Computed values

V_O near the orthorhombic Hf$_{0.5}$Zr$_{0.5}$O$_2$(100)/amorphous Al$_2$O$_3$ interface, distance to interface 1 = 2.3 Å, in a-Al$_2$O$_3$, Al coordination number 3
functional: hybrid DFT (HSE06)
remark: one site in one model; a metastable level; this method missed its lab check; includes rebonding
vertical level for charge +1 → 0 above the VBM of orthorhombic Hf$_{0.5}$Zr$_{0.5}$O$_2$: 5.28 eV
Franck-Condon shift in the final state of the +1 → 0 charge transition: 1.70 eV
vertical level for charge 0 → +1 above the VBM of orthorhombic Hf$_{0.5}$Zr$_{0.5}$O$_2$: 1.31 eV
Franck-Condon shift in the final state of the 0 → +1 charge transition: 2.27 eV
offset ΔQ of the potential energy minima in the configuration coordinate diagram, +1/0: 7.2 amu^½ Å